Task: estimate the DFT-PBEsol result for Nb3 cluster adsorbed on the bare TiN(111) surface with Ti termination (most favorable adsorption geometry found, cluster unreacted with the surface) (remark: the same calculation in r2SCAN+rVV10 missed its lab check; includes a change of the slab's own moment; the slab's magnetism may be an artefact).
Answer: binding energy per atom against isolated adatoms (positive if bound) 0.86 eV and energy per atom relative to the bulk metal 0.94 eV

Q: What does hybrid DFT (HSE06) give for a regular Si-Si bond with added H and OH near the interface of Si4O5N2 on Si(001) (in the amorphous Si4O5N2, 0.1 Å away from interface 2) (remark: one site in one model; one charge is only metastable; a lower structure may be missing; its depth differs with its charge; this method missed its lab check)?
A: The transition level above valence band of Si (+2/0) is -0.34 eV and the transition level above valence band of Si (+1/0) is -0.76 eV.

Task: estimate the RPBE//rev-vdW-DF2 result for Ni(dmap)2 adsorbed on Ni/Si-terminated NiSi(111) precovered with 2.6 N(CH3)2 per nm² (1.54 nm² cell, dmap: 1-dimethylamino-2-propoxide) (remark: the same calculation in rev-vdW-DF2 missed its lab check on clean surfaces; the layer rearranges into a higher form than its reference, and a lower one may exist; an adsorbed state may be short-lived).
Answer: change in adsorption energy from the clean surface (positive if weaker) 3.20 eV

Q: What does DFT (LDA) give for rock salt Zn0.67Mg0.33O with In on 8.33% of the cation sites and compensating vacancies on 4.17% of the cation sites (stress-free, one quasi-random Zn26Mg16In4O48 cell) (remark: the same calculation in r2SCAN+rVV10 missed its lab check)?
A: The energy relative to the wurtzite phase is -17.8 meV per formula unit.

Q: What does DD-PBE0 on HSE06 geometries give for silicon-site palladium in 4H-carborundum (4H polytype, charge 0, spin 1, on the hexagonal site of Si, about Cs symmetry, nucleus: C with 4 Si at 1.88 to 1.89 Å, 4.76 Å from the atom with the most spin, mean of 3 alike) (remark: the ground state is unsure)?
A: The isotropic ¹³C hyperfine coupling a is 7.25 MHz, the axial ¹³C hyperfine coupling b (A∥ = a + 2b) is 1.46 MHz and the net spin on the atom (in its Voronoi cell) is 0.027 electrons.

Task: estimate the DFT (r2SCAN) result for interstitial osmium (Os_i) diffusion in hexagonal zirconium boride (ZrB2) (P6/mmm) (remark: not checked against measurements; may not be converged with the cell's size).
Answer: solution energy at the highest saddle (against bulk Os) 12.58 eV

Q: What does hybrid DFT (HSE06) give for a vacancy on the nitrogen sublattice complexed with aluminum-site hafnium in aluminium nitride (AlN) (charge -1, spin 1/2, about C1 symmetry, nucleus: Al with 4 N at 1.87 to 1.90 Å, 5.3 Å from the atom with the most spin) (remark: the isotropic part lacks core polarization)?
A: The isotropic ²⁷Al hyperfine coupling a is 28.5 MHz and the axial ²⁷Al hyperfine coupling b (A∥ = a + 2b) is 1.77 MHz.

Q: What does r²SCAN + one-dimensional multiphonon theory with HSE06 coupling give for a vacancy on the germanium sublattice in argutite (germanium(IV) oxide) (μ_tot(q = 0) = 2 μB, μ_tot(q = -1) = 1 μB) (remark: the same atoms are lower as another defect; the spin is unsure; such values missed their lab check badly, and real capture can be far faster)?
A: The direct multiphonon capture cross-section at 300 K (electron capture at charge 0) is 1.6e-19 cm².

Task: estimate the ωB97M-V with measured sublimation enthalpies and rev-vdW-DF2's formation energy of the solid result for the reaction Ni(CH2CHCH2)2(g) + 4 SiH2I2(g) → NiSi2(s) + 2 SiI4(g) + 2 CH3CHCH2(g) + 3 H2(g) (remark: this method missed its lab check).
Answer: reaction enthalpy at 298 K -3.53 eV

Q: What does rev-vdW-DF2 give for the 2D heterojunction of monolayer HfSe2 and polar α-In2Se3-structured monolayer Al2Se3 (commensurate 1×1 on 1×1 cell with the polar layer strained, on reversal of that layer's dipole to point toward HfSe2 instead of away) (remark: not checked against measurements; rough, as the gap is nearly or fully closed)?
A: The change in the electrostatic potential step (vacuum above minus below) is 3.165 V, the change in the conduction band offset (HfSe2's edge minus the polar layer's) is -1.357 eV and the change in the mean electrostatic potential at HfSe2's atoms relative to the polar layer's is 1.420 V.

Task: estimate the ωB97X-D3(BJ) result for the product complex of the gas-phase protonolysis Mo(N(CH3)2)4 + HCOOH → Mo(N(CH3)2)3(HCOO) + HN(CH3)2 (in the singlet electronic state).
Answer: entropy at 298 K and 1 bar relative to the separated reactants -181.9 J/(mol K) and total Hirshfeld charge on the first reactant's atoms 0.23 e

Task: estimate the optB86b-vdW on r²SCAN geometries result for Ni migration by the vacancy mechanism in ZrSi2 (Cmcm) (on Zr's site, paired with a vacancy of Zr, axes c < a < b) (remark: not checked against measurements).
Answer: solute-vacancy binding energy (positive if they attract) 0.43 eV

Task: estimate the r²SCAN on r²SCAN+rVV10 geometries result for a Ga atom (in CH3Ga; bonded to C, and to 4 O of the surface) of the adsorbed product of the step O-H* + O-GaMe2* → (O)2GaMe* + CH4 (earlier: GaMe3 binds at O-H and loses Me as CH4) on hydroxylated rutile SnO2(110), 4.7 OH_t and 4.7 OH_b per nm² (adsorption density 0.78 nm⁻²) (remark: the product may have lower forms).
Answer: Bader charge of Ga (ground state) 1.72 e, Bader charge of Ga (with the core hole, counting its charge) 2.04 e and adsorbate's gain of Bader electrons with the core hole (which overstates the charge transfer) 0.45

Q: What does ωB97M-V/SMD//B3LYP-D4 give for the aqueous cleavage of the Si-C bond of Si(OH)2F-CH2SiH3 (a cluster model of SiC or SiCO) by OH⁻ with N(CH3)4⁺ (3 further explicit waters, etchant at 1 mol/L, its parts already together, associative path) (remark: this method missed its lab check)?
A: The electronic energy of the reactant complex relative to the separated reactants is -95.9 kJ/mol, the electronic energy of the first transition state relative to the separated reactants (Si-O forms) is -39.9 kJ/mol, the electronic energy of the intermediate relative to the separated reactants (adduct) is -88.1 kJ/mol, the electronic energy of the second transition state relative to the separated reactants (Si-C breaks and H transfer) is 18.8 kJ/mol and the electronic energy of the product complex relative to the separated reactants is -167.4 kJ/mol.

Task: estimate the LAK on r²SCAN geometries result for a Zn atom (bonded to 3 O and 1 H; to 4 O without the defect; 1.67 Å from the defect) at interstitial H (charge -1; as H on metal; nearest metals Zn at 1.6 Å, Zn at 1.7 Å, In at 2.9 Å, In at 3.3 Å and Zn at 3.6 Å) in amorphous In-Zn oxide (In:Zn = 2:1) (remark: such values missed their lab check; a learned potential made the glass; usually not the lowest form at this charge; includes a lasting rearrangement of the glass).
Answer: quadrupole coupling C_Q of ⁶⁷Zn -11.0 MHz

Task: estimate the BEEF-vdW on rescaled rev-vdW-DF2 geometries result for inward diffusion of S at the Si-terminated C54-TiSi2(111) surface (axes a < b < c, 1.5 S atoms/nm², from its most stable site up to 2.15 Å deep to that 2.15 to 4.3 Å deep) (remark: not checked against measurements; the clean surface is partly reconstructed; a host atom moved far off its site; metastable, as a structure with a displaced host atom lies lower; the saddle leads to a state with a displaced host atom; not the effective barrier, as the route passes a lower minimum that would trap the atom).
Answer: energy of the saddle point relative to the starting site (without zero-point energy) 2.19 eV

Task: estimate the rev-vdW-DF2 result for Ru(acac)2(CO)2 adsorbed on Ru(10-15) precovered with 5.9 Si per nm² (1.69 nm² cell, acac: acetylacetonate) (remark: this method missed its lab check on clean surfaces).
Answer: adsorption energy (negative if bound) -1.87 eV

Q: What does rev-vdW-DF2 on r²SCAN+rVV10 geometries give for one H atom on free-standing monolayer h-BN with a four-atom hole (one N and its three neighbours) whose 6 rim atoms each carry one H (remark: r2SCAN+rVV10 missed the one such barrier measured; changing places with one of the sheet's atoms may be far easier; partly strain, at r2SCAN+rVV10's lattice constant)?
A: The barrier to pass through the sheet from where it lands is 0.14 eV, the energy relative to the free atom (at the transition state for passing through) is 0.04 eV, the energy relative to ½ H2 (at the transition state for passing through) is 2.46 eV and the energy relative to an adatom on the pristine sheet (at the transition state for passing through) is 0.11 eV.

Q: What does r²SCAN+rVV10 give for a top Ba atom (originally bonded to 7 F) carrying 2 NH3 on BaF2(111) (1.48 nm² cell)?
A: The Bader charge of the Ba atom is 1.71 e, the total Bader charge of the ligands is 0.02 e, the outward displacement of the Ba atom is 0.05 Å, the length of the Ba atom's shortest bond to the surface is 2.64 Å and the number of the Ba atom's remaining bonds to the surface is 7.

Q: What does DFT (r2SCAN) give for polar orthorhombic (Pca21) ZrO2 with Zn on 3.12% of the cation sites and compensating vacancies on 1.56% of the O sites (ε = 0% (biaxial), (001) film, Zr31ZnO63 SQS supercell, uniform P reversal along the tetragonal-mediated path) (remark: not checked against measurements)?
A: The switching barrier is 29.8 meV per formula unit, the energy of the reversed state relative to the start, with the dopants left in place is 7.8 meV per formula unit and the spontaneous polarization (half the charge switched along c) is 47.1 μC/cm².

Task: estimate the optB88-vdW//rev-vdW-DF2 result for the reaction Al(N(CH3)2)2Cl* → Al(N(CH3)2)2* + Cl* on Al-terminated NiAl(100) (remark: this method puts whole depositions too far uphill).
Answer: reaction energy (each species adsorbed separately) 0.26 eV

Q: What does r²SCAN on HSE06 geometries give for hafnium-site titanium complexed with hafnium-site indium in monoclinic hafnium(IV) oxide (charge 0, spin 1/2, about C1 symmetry, nucleus: Ti with 7 O at 1.89 to 2.27 Å, part of the defect, 2.05 Å from the atom with the most spin) (remark: not checked against measurements; a lower, rearranged state exists)?
A: The quadrupole coupling eQVzz/h of ⁴⁷Ti is 12.0 MHz.

Task: estimate the RPBE//rev-vdW-DF2 result for the reaction HCOOH* → HCO* + OH* on Rh(111) precovered with 1.3 hfac per nm² (1.57 nm² cell, hfac: hexafluoroacetylacetonate) (remark: the barrier may be too high, as the path starts above the reactants' lowest state; any barrier to entering the layer is left out).
Answer: energy of the transition state relative to the gas-phase reactant 0.78 eV

Q: What does PBE0-D3(BJ)/SMD//B3LYP-D4 give for neutral hydrolysis in water of the Sc–O bond in the Sc silicate cluster model Sc(OH)2(H2O)–OSi(OH)3 (3 extra explicit H2O, pure water, hydrolysis reaction) (remark: this method missed its lab check; includes the metal's uptake of water; the metal may hold too few waters; forms with a further bridge, which can be much lower, were left out)?
A: The Gibbs energy of the reactant complex relative to the separated reactants (25 °C) is -42.7 kJ/mol, the Gibbs energy of the transition state relative to the separated reactants (Sc-O breaks, 25 °C) is 3.2 kJ/mol and the Gibbs energy of the product complex relative to the separated reactants (25 °C) is -24.3 kJ/mol.

Q: What does spin-polarized r²SCAN+rVV10 on geometries relaxed without spin give for a wurtzite-phase Al0.67Sc0.33N(0001) layer between two platinum (111) contacts held at the same potential (8 cation planes, ordered alloy with zigzag chains of the minority cation, fcc Pt strained to the film, abrupt single-domain model, first metal plane of the top electrode replaced by Ru, polarization pointing away from the top interface) (remark: the same calculation in HSE06 missed its lab check; an electrode reconstructed)?
A: The electron barrier (interface that the polarization points away from) is 1.60 eV, the electron barrier (interface that the polarization points toward) is 2.24 eV, the hole barrier (interface that the polarization points away from) is 1.76 eV and the hole barrier (interface that the polarization points toward) is 1.12 eV.

Q: What does r²SCAN+rVV10 give for a surface Co atom (bonded to 9 Co, and to Cl and W of the adsorbate; level with the adsorbate-free surface's top heavy atom; one of 3 alike) beside the adsorbed product of the step WCl5 → WCl4* + Cl* on bare (0001)-oriented cobalt surface (adsorption density 1.19 nm⁻²) (remark: the program warned about the relaxation's electronic state; the product may have lower forms)?
A: The shortest bond length Co-Co is 2.40 Å, the longest bond length Co-Co is 2.54 Å, the bond length Co-Cl (to the adsorbate) is 2.36 Å and the bond length Co-W (to the adsorbate) is 2.71 Å.

Q: What does RPBE//r²SCAN+rVV10 give for the ligand transfer F* + SiCl(CH3)3 → Cl* + SiF(CH3)3, which hands Cl to a top Si atom (originally bonded to 3 O and 1 F) on amorphous SiO2 film surface carrying 4.1 fluorine atoms per nm² (in-plane supercell area: 1.45 nm2) (remark: not checked against measurements; one patch of a glass that a learned potential made; the surface is metastable, as it has a lower form)?
A: The adsorption energy before reaction (negative if bound) is 0.26 eV, the reaction energy (from the separated reactants to the separated products) is 0.18 eV, the reaction energy (from the separated reactants to the adsorbed products, before desorption) is 1.53 eV and the desorption energy of the gaseous product is -1.35 eV.

Task: estimate the hybrid DFT (HSE06) result for a regular Si-Si bond near the interface of SiO2 on Si(001) (model 3) (1.6 Å into the Si from interface 1, total charge 0, reaction: Si-Si + H2S → Si-SH + H-Si) (remark: one path at one site in one model; an end point may not be fully relaxed; the products have a lower arrangement; not checked against measurements).
Answer: reaction energy (final less initial state) 1.06 eV

Task: estimate the r²SCAN with HSE06 band edges + a polaron self-interaction correction result for Pt on Ti's site in Pb2ZrTiO6 (R3m) (remark: spin-orbit coupling matters here, and is left out; less sure for a partly filled d or f shell; may be too deep; the host's gap is unsure).
Answer: transition level above valence band (+1/0) 0.68 eV and transition level below conduction band (+1/0) 3.20 eV

Task: estimate the RPBE//rev-vdW-DF2 result for the conversion of adsorbed CH3CH2C(O)CHCCCH and adsorbed oxygen into adsorbed CH2CH2C(O)CHCCCH and adsorbed OH on Ir(100) (remark: a lower path, on which other bonds change too, may exist).
Answer: activation barrier from the separately adsorbed reactants 1.62 eV

Q: What does transition-state theory on HSE06-D3(BJ)//r²SCAN+rVV10 with a CCSD(T) cluster correction give for the etch step (*Ge)SiH2F + HCl(g) → *GeH + SiH2ClF(g) (HCl breaking the last Si-Ge back bond) on H-covered Ge(111) with one adatom bound to each topmost Ge (lateral cell size: 1.25 nm²) (remark: r2SCAN+rVV10 missed its lab check on barriers)?
A: The log10 of the rate of crossing the barrier in s⁻¹ (from the gas at 1 Torr, per free site, 25 °C) is -19.3, the log10 of the rate of crossing the barrier in s⁻¹ (from the gas at 1 Torr, per free site, 250 °C) is -10.1, the log10 of the rate of crossing the barrier in s⁻¹ (from the gas at 1 Torr, per free site, 600 °C) is -5.0, the log10 of the rate constant of crossing the barrier in s⁻¹ (from the adsorbed state, 25 °C) is -13.5 and the log10 of the rate constant of crossing the barrier in s⁻¹ (from the adsorbed state, 250 °C) is -2.9.

Task: estimate the DD-r²SCAN result for titanium-site nickel in anatase titanium(IV) oxide (I4_1/amd) (μ_tot(q = +1) = 1 μB, μ_tot(q = 0) = 0 μB) (remark: the same atoms are lower as another defect; a lower electronic state was found; such values missed their lab check).
Answer: vertical emission energy if radiative (electron capture at charge +1) 1.56 eV